Simulation summary

At the r²SCAN ΔSCF on r²SCAN+rVV10 geometries level, a surface Hf atom (bonded to 6 O, and to O of the adsorbate; 1.9 Å below the adsorbate-free surface's top heavy atom) beside reacted acetic acid (split into C2H3O2 (on Hf) and H (on O)) on hydroxylated m-HfO<sub>2</sub>(-111) surface with terminal OH, bridging OH and H<sub>2</sub>O coverages of 2.3, 2.3 and 2.3 nm⁻² (adsorbed at a surface density of 0.76 × 10¹⁴ per cm²) (remark: its lab check passed, but had no case like this; its calibration, in a metal, may not carry over; other products may be lower; less sure for a transition metal in a compound) shows a Hf 4f7/2 BE (vs. E<sub>vac</sub> of the adsorbate-free surface, one-point calibration to experiment) of 21.03 eV.